Relaxed structures from a DFT study of P on B's site at the P core of the 30° Shockley partial in BP (F-43m)

They can include metastable forms and reference structures, such as a clean host or a free molecule. Learned potentials proposed many of the starting structures, and made any amorphous part.

The defect in the dipole's cell (B287P289), relaxed in r2SCAN:
576
Lattice="17.1489 -15.7539 0.7958 16.2748 15.7539 -0.6512 0 0 12.8304" pbc="T T T"
B 9.998 5.538 -0.195
P 10.002 7.528 -0.235
B 22.996 8.193 -0.198
P 13.775 4.906 -0.084
P 19.341 4.911 -0.077
B 15.629 5.56 -0.069
B 21.177 5.574 -0.123
P 15.61 7.524 -0.087
P 21.158 7.528 -0.135
B 11.875 8.182 -0.145
B 17.463 8.176 -0.087
P 17.465 10.139 -0.071
P 11.891 10.159 -0.132
B 13.766 10.804 -0.075
B 19.314 10.79 -0.092
P 11.976 2.273 -0.034
P 17.556 2.289 -0.001
B 13.827 2.942 -0.021
B 19.387 2.95 -0.032
P 13.811 12.771 -0.017
P 19.333 12.75 -0.047
B 15.684 13.429 0.003
P 15.8 -0.334 0.099
B 12.132 0.31 0.097
B 17.629 0.324 0.075
P 14.049 -2.957 0.195
B 10.369 -2.349 0.25
B 21.471 -2.282 0.216
P 10.339 -0.378 0.157
P 23.415 -5.553 0.363
B 8.577 -5.02 0.379
P 8.576 -3.106 0.377
P 25.292 -2.866 0.41
P 6.719 -5.625 0.465
B 25.287 -4.872 0.454
B 4.894 -2.353 0.557
B 27.208 -2.257 0.729
P 4.925 -0.363 0.667
B 3.144 0.333 0.751
P 32.955 -0.337 0.911
P 3.251 2.317 0.873
B 5.077 2.971 0.885
B 31.141 0.334 0.959
P 27.363 -0.286 1.085
P 5.25 4.925 1.059
B 27.595 3.024 1.223
B 7.154 5.53 1.249
P 27.616 4.966 1.253
B 9.063 8.197 1.334
P 9.179 2.197 1.416
P 25.766 2.395 1.409
P 10.965 4.893 1.447
B 23.936 5.611 1.373
P 23.924 7.552 1.378
B 11.019 2.927 1.549
B 22.146 2.968 1.507
P 16.569 4.907 1.542
P 22.109 4.928 1.467
B 12.83 5.556 1.503
B 18.412 5.563 1.527
P 12.815 7.527 1.476
P 18.39 7.522 1.512
B 14.679 8.179 1.512
B 20.234 8.177 1.48
P 14.688 10.147 1.53
P 20.232 10.131 1.494
B 16.55 10.8 1.543
P 7.651 -0.519 1.598
B 20.411 0.332 1.647
P 14.783 2.286 1.601
P 20.324 2.297 1.571
B 16.621 2.944 1.59
P 16.587 12.766 1.596
B 18.443 13.425 1.585
P 14.95 -13.434 1.739
B 16.799 -12.771 1.722
P 13.036 -0.342 1.73
P 18.581 -0.33 1.68
P 24.076 -0.277 1.67
B 9.386 0.267 1.737
B 14.866 0.323 1.695
P 16.852 -10.807 1.789
B 18.71 -10.151 1.802
B 13.181 -10.139 1.846
P 18.735 -8.185 1.836
B 15.031 -7.529 1.838
P 15.02 -5.57 1.833
B 16.865 -4.913 1.821
P 16.826 -2.951 1.781
B 13.117 -2.305 1.798
B 18.669 -2.294 1.777
P 13.188 -8.185 1.867
B 20.597 -7.532 1.877
P 20.597 -5.563 1.868
B 11.321 -4.937 1.889
B 22.459 -4.904 1.931
P 11.293 -2.979 1.857
P 22.431 -2.931 1.866
B 24.283 -2.236 1.925
P 24.339 -8.22 2.034
B 9.497 -7.559 1.966
P 9.491 -5.617 1.974
B 7.642 -2.421 1.965
B 25.761 0.535 1.986
P 26.229 -5.56 2.103
B 5.799 -4.976 2.09
P 5.806 -3.031 2.118
B 5.96 0.3 2.222
B 28.113 -4.928 2.256
P 28.151 -2.953 2.32
B 30.052 -2.317 2.391
P 2.254 -0.341 2.352
B 0.437 0.331 2.403
P 5.918 2.266 2.42
P 30.238 -0.336 2.551
B 28.46 0.336 2.631
P 28.506 2.332 2.771
P 8.117 4.938 2.924
B 26.697 5.619 2.879
B 24.839 3.116 2.977
P 24.84 5.017 2.971
B 10.021 5.526 3.024
P 10.005 7.529 2.978
B 23.003 8.187 3.009
P 23.059 2.334 3.115
P 13.785 4.906 3.125
P 19.346 4.911 3.129
B 15.635 5.562 3.138
B 21.183 5.573 3.083
P 15.614 7.527 3.12
P 21.162 7.528 3.072
B 11.881 8.182 3.066
B 17.467 8.18 3.119
P 17.472 10.144 3.136
P 11.89 10.162 3.079
B 13.765 10.805 3.136
B 19.324 10.798 3.115
B 23.093 0.354 3.221
P 12.01 2.277 3.193
P 17.563 2.289 3.204
P 8.012 2.707 3.153
B 13.849 2.94 3.186
B 19.394 2.949 3.174
P 13.806 12.773 3.197
P 19.357 12.762 3.16
B 15.678 13.43 3.217
P 17.695 -13.436 3.315
B 19.554 -12.775 3.324
P 15.817 -0.333 3.302
P 21.307 -0.317 3.286
B 12.087 0.314 3.327
B 17.648 0.325 3.278
B 14.063 -12.762 3.374
P 14.094 -10.801 3.429
P 19.625 -10.81 3.405
B 15.941 -10.147 3.408
P 15.955 -8.184 3.436
B 17.807 -7.53 3.439
P 17.799 -5.567 3.433
B 14.091 -4.918 3.438
P 14.055 -2.958 3.401
P 19.613 -2.949 3.405
B 15.889 -2.296 3.375
B 21.459 -2.281 3.426
P 10.25 -0.371 3.401
B 21.499 -10.162 3.462
P 10.426 -8.198 3.545
P 21.531 -8.189 3.496
B 12.265 -7.535 3.484
P 12.254 -5.582 3.479
B 19.652 -4.913 3.454
B 10.359 -2.327 3.463
B 23.406 -7.543 3.601
P 23.417 -5.553 3.569
B 8.555 -4.953 3.589
P 8.543 -2.99 3.588
P 25.304 -2.877 3.611
P 6.719 -5.617 3.673
B 25.292 -4.876 3.658
B 4.938 -2.344 3.767
B 27.232 -2.269 3.918
P 5.07 -0.366 3.86
B 3.237 0.325 3.944
B 25.798 0.531 3.873
P 32.935 -0.337 4.143
P 3.334 2.307 4.12
P 27.474 -0.299 4.185
B 31.116 0.333 4.195
B 5.205 2.947 4.151
P 5.285 4.918 4.273
B 27.61 3.03 4.401
P 25.79 2.39 4.475
P 27.62 4.969 4.452
B 7.171 5.55 4.485
B 9.067 8.206 4.545
B 23.934 5.613 4.606
P 23.924 7.553 4.602
B 22.141 2.97 4.725
P 11.002 4.894 4.675
P 22.106 4.929 4.683
B 12.852 5.565 4.714
B 18.415 5.564 4.733
P 12.826 7.532 4.686
P 18.392 7.524 4.719
B 14.687 8.184 4.72
B 20.235 8.178 4.687
P 14.694 10.149 4.737
P 20.233 10.133 4.703
B 16.555 10.802 4.749
P 24.182 -0.271 4.766
P 14.796 2.287 4.815
P 20.32 2.297 4.787
B 11.172 2.934 4.82
B 16.629 2.945 4.8
P 16.573 4.908 4.75
P 16.594 12.767 4.8
B 18.452 13.427 4.787
B 16.802 -12.77 4.943
P 13.06 -0.343 4.923
P 18.571 -0.33 4.905
B 14.882 0.323 4.892
B 20.394 0.332 4.878
P 9.421 2.199 4.885
P 14.948 -13.434 4.958
P 16.853 -10.806 5.002
B 18.713 -10.151 5.016
P 18.736 -8.184 5.046
B 15.032 -7.528 5.046
P 15.02 -5.569 5.042
B 16.864 -4.913 5.03
P 16.825 -2.951 4.991
B 13.124 -2.307 5
B 18.666 -2.294 4.988
B 9.355 0.259 5.05
B 13.183 -10.136 5.051
P 13.189 -8.183 5.075
B 20.6 -7.532 5.088
P 20.6 -5.56 5.076
B 11.325 -4.939 5.09
B 22.465 -4.899 5.137
P 11.3 -2.982 5.057
P 22.441 -2.922 5.07
B 24.306 -2.228 5.115
P 24.345 -8.208 5.245
B 9.498 -7.56 5.162
P 9.493 -5.619 5.161
P 26.229 -5.553 5.312
B 5.8 -4.976 5.303
P 5.807 -3.032 5.344
B 7.638 -2.413 5.261
B 28.11 -4.92 5.469
P 28.142 -2.942 5.537
P 2.289 -0.34 5.54
B 5.936 0.323 5.511
B 30.037 -2.31 5.606
B 0.47 0.332 5.594
P 7.641 -0.516 5.661
P 6.228 2.279 5.745
P 30.152 -0.325 5.787
B 28.309 0.359 5.869
P 28.461 2.337 5.983
P 8.151 4.868 6.124
B 26.701 5.609 6.084
B 8.197 2.87 6.199
B 24.9 2.964 6.175
P 24.871 4.936 6.173
B 10.023 5.549 6.222
P 10.013 7.536 6.181
B 22.997 8.194 6.217
P 23.083 2.314 6.316
P 13.798 4.909 6.34
P 19.343 4.912 6.339
B 15.644 5.566 6.349
B 21.177 5.575 6.292
P 15.618 7.529 6.329
P 21.159 7.529 6.28
B 11.884 8.188 6.27
B 17.469 8.181 6.328
P 17.471 10.144 6.345
P 11.895 10.164 6.284
B 13.77 10.807 6.34
B 19.321 10.796 6.323
B 23.227 0.358 6.402
P 12.076 2.282 6.427
P 17.56 2.289 6.418
B 13.892 2.945 6.425
B 19.389 2.95 6.385
P 13.813 12.773 6.399
P 19.345 12.759 6.369
B 15.686 13.431 6.419
P 17.719 -13.437 6.524
B 19.585 -12.776 6.537
P 15.804 -0.334 6.516
P 21.379 -0.319 6.474
B 12.162 0.311 6.524
B 17.631 0.325 6.492
B 14.041 -12.768 6.585
P 14.086 -10.804 6.638
P 19.641 -10.811 6.613
B 15.938 -10.149 6.617
P 15.954 -8.185 6.644
B 17.808 -7.53 6.647
P 17.801 -5.566 6.641
B 14.088 -4.919 6.647
P 14.051 -2.958 6.611
P 19.619 -2.945 6.611
B 15.885 -2.297 6.585
B 21.471 -2.282 6.631
P 10.374 -0.391 6.603
B 21.517 -10.168 6.673
P 21.538 -8.191 6.705
B 12.262 -7.537 6.692
P 12.25 -5.582 6.689
B 19.655 -4.911 6.661
B 10.387 -2.356 6.678
P 10.42 -8.196 6.752
B 23.41 -7.539 6.812
P 23.416 -5.55 6.779
B 8.582 -5.021 6.793
P 8.588 -3.109 6.791
P 25.292 -2.864 6.824
P 6.723 -5.623 6.88
B 25.288 -4.869 6.869
B 4.911 -2.338 6.974
B 27.208 -2.256 7.144
P 4.967 -0.34 7.088
B 3.178 0.336 7.175
P 32.959 -0.336 7.327
P 3.369 2.313 7.329
B 31.143 0.335 7.375
B 5.287 2.953 7.375
P 27.361 -0.285 7.5
P 5.307 4.92 7.489
B 27.591 3.024 7.637
P 27.614 4.966 7.667
B 7.191 5.548 7.67
B 9.071 8.208 7.747
P 25.764 2.395 7.823
B 23.935 5.611 7.788
P 23.924 7.551 7.793
P 9.175 2.238 7.885
B 11.039 2.928 7.95
B 22.146 2.968 7.923
P 10.979 4.898 7.864
P 22.109 4.928 7.883
B 12.839 5.562 7.917
B 18.416 5.564 7.945
P 12.82 7.532 7.892
P 18.392 7.524 7.928
B 14.683 8.183 7.928
B 20.236 8.178 7.896
P 14.691 10.15 7.945
P 20.234 10.132 7.909
P 7.678 -0.538 8.01
P 14.808 2.287 8.038
P 20.325 2.297 7.988
B 16.637 2.945 8.021
P 16.575 4.908 7.963
B 16.552 10.802 7.958
P 16.59 12.767 8.01
B 18.447 13.427 7.998
B 16.809 -12.771 8.142
P 18.582 -0.33 8.097
P 24.075 -0.277 8.085
B 14.877 0.322 8.119
B 20.411 0.333 8.064
P 14.955 -13.434 8.156
P 16.857 -10.806 8.207
B 18.719 -10.152 8.22
P 15.02 -5.569 8.248
B 16.865 -4.912 8.237
P 16.827 -2.951 8.197
B 13.123 -2.309 8.218
B 18.669 -2.293 8.193
P 13.049 -0.347 8.154
B 9.396 0.285 8.15
B 13.179 -10.138 8.261
P 13.187 -8.185 8.283
P 18.738 -8.185 8.253
B 15.031 -7.528 8.253
B 20.602 -7.534 8.294
P 20.598 -5.564 8.284
B 11.325 -4.943 8.308
B 22.46 -4.903 8.347
P 11.3 -2.988 8.279
P 22.431 -2.93 8.282
B 24.283 -2.235 8.34
P 24.354 -8.214 8.447
B 9.498 -7.56 8.382
P 9.492 -5.619 8.39
B 7.652 -2.433 8.38
B 25.76 0.536 8.4
P 26.233 -5.553 8.517
B 5.801 -4.976 8.505
P 5.812 -3.031 8.533
B 28.116 -4.924 8.671
P 28.152 -2.951 8.735
B 6.025 0.3 8.67
B 30.052 -2.315 8.805
P 2.264 -0.339 8.764
B 0.444 0.332 8.815
P 30.237 -0.335 8.964
B 28.459 0.337 9.044
P 6.214 2.263 8.998
P 28.502 2.332 9.182
P 8.134 4.865 9.327
B 26.696 5.619 9.294
B 8.135 2.864 9.375
B 24.839 3.116 9.392
P 24.839 5.017 9.386
B 10.009 5.545 9.425
P 10.006 7.534 9.387
B 23.003 8.185 9.425
P 23.059 2.334 9.531
P 13.778 4.906 9.542
P 19.348 4.91 9.547
B 21.184 5.572 9.5
P 15.612 7.525 9.536
P 21.161 7.527 9.487
B 11.878 8.187 9.479
B 17.465 8.179 9.535
P 11.891 10.165 9.494
B 19.323 10.795 9.53
B 23.093 0.354 9.637
P 11.978 2.275 9.597
P 17.57 2.289 9.628
B 13.831 2.94 9.607
B 19.399 2.948 9.595
B 15.632 5.561 9.555
P 17.471 10.143 9.551
B 13.765 10.806 9.551
P 13.805 12.774 9.611
P 19.355 12.759 9.573
B 15.677 13.429 9.63
P 17.715 -13.437 9.727
B 19.593 -12.775 9.739
P 15.821 -0.334 9.722
P 21.307 -0.317 9.702
B 12.078 0.312 9.741
B 17.651 0.325 9.698
B 14.056 -12.761 9.784
P 14.092 -10.8 9.842
P 19.642 -10.81 9.82
B 15.939 -10.145 9.82
P 15.954 -8.183 9.85
P 17.799 -5.566 9.848
P 14.057 -2.96 9.82
P 19.614 -2.948 9.82
B 15.891 -2.297 9.793
B 21.46 -2.281 9.842
P 10.241 -0.376 9.809
B 21.519 -10.167 9.878
P 21.54 -8.191 9.911
B 12.265 -7.537 9.901
B 17.806 -7.528 9.852
P 12.255 -5.585 9.897
B 14.092 -4.92 9.855
B 19.652 -4.912 9.868
B 10.356 -2.332 9.879
P 10.425 -8.198 9.961
B 23.413 -7.542 10.014
P 23.419 -5.553 9.984
B 8.555 -4.958 10.007
P 8.541 -2.998 10.006
P 25.304 -2.876 10.026
P 6.718 -5.621 10.088
B 25.293 -4.874 10.073
B 4.936 -2.348 10.18
B 27.232 -2.268 10.333
P 5.069 -0.369 10.276
B 25.798 0.531 10.287
B 3.235 0.323 10.357
P 3.349 2.305 10.534
P 27.474 -0.299 10.599
P 32.932 -0.338 10.553
B 31.113 0.334 10.606
B 5.248 2.945 10.59
P 5.295 4.919 10.695
B 27.608 3.03 10.816
P 25.79 2.39 10.889
P 27.62 4.969 10.867
B 7.179 5.543 10.877
B 23.935 5.612 11.022
P 23.924 7.552 11.018
B 9.066 8.206 10.956
P 9.11 2.226 11.091
B 22.144 2.97 11.142
P 10.958 4.891 11.069
P 22.108 4.929 11.099
B 12.825 5.554 11.124
B 18.412 5.562 11.149
P 12.813 7.526 11.098
P 18.389 7.521 11.135
B 14.678 8.178 11.134
B 20.232 8.174 11.103
P 20.228 10.127 11.118
P 24.183 -0.271 11.182
P 14.778 2.286 11.226
P 20.324 2.297 11.205
B 10.99 2.918 11.151
B 16.619 2.944 11.216
P 16.568 4.906 11.166
P 14.689 10.145 11.151
B 16.551 10.798 11.164
P 16.589 12.763 11.213
B 18.445 13.422 11.199
B 16.788 -12.769 11.34
P 13.05 -0.342 11.335
P 18.573 -0.33 11.322
B 14.874 0.322 11.307
B 20.395 0.332 11.295
P 14.941 -13.434 11.362
P 16.85 -10.805 11.41
B 18.71 -10.147 11.422
B 16.864 -4.913 11.446
P 16.826 -2.952 11.407
B 13.12 -2.306 11.416
B 18.667 -2.294 11.404
B 9.277 0.276 11.417
B 13.182 -10.137 11.466
P 13.189 -8.184 11.491
P 18.735 -8.182 11.457
B 15.032 -7.528 11.461
B 20.6 -7.528 11.497
P 15.02 -5.57 11.457
P 20.6 -5.559 11.489
B 11.323 -4.94 11.506
P 11.296 -2.983 11.471
P 22.442 -2.922 11.485
B 24.307 -2.229 11.531
B 9.498 -7.561 11.579
P 9.492 -5.619 11.579
B 22.466 -4.899 11.551
P 24.349 -8.217 11.654
P 26.228 -5.554 11.727
B 5.793 -4.984 11.717
B 7.62 -2.425 11.677
P 5.794 -3.043 11.758
B 28.109 -4.921 11.884
P 2.274 -0.346 11.947
B 5.895 0.311 11.941
P 28.142 -2.942 11.952
B 30.037 -2.31 12.021
B 0.458 0.331 12.001
P 7.603 -0.531 12.08
P 30.152 -0.325 12.2
P 6.132 2.274 12.218
B 28.309 0.359 12.283
P 28.46 2.337 12.396
P 8.117 4.862 12.539
B 26.702 5.609 12.5
B 8.08 2.871 12.588
B 24.902 2.963 12.591
P 24.872 4.936 12.589
P 23.085 2.314 12.732
B 23.228 0.358 12.817
P 17.686 -13.436 12.915
B 19.528 -12.773 12.917
P 21.381 -0.319 12.889
B 14.04 -12.768 12.996
P 19.623 -10.808 13.018
B 15.936 -10.149 13.029
P 19.62 -2.945 13.026
B 15.884 -2.297 12.999
P 14.085 -10.805 13.051
B 21.497 -10.156 13.075
P 15.954 -8.185 13.058
P 21.53 -8.186 13.113
B 12.262 -7.537 13.108
B 17.807 -7.53 13.06
P 12.249 -5.582 13.104
P 17.801 -5.566 13.055
B 14.087 -4.918 13.062
B 19.655 -4.911 13.075
P 10.421 -8.197 13.168
B 23.406 -7.545 13.219
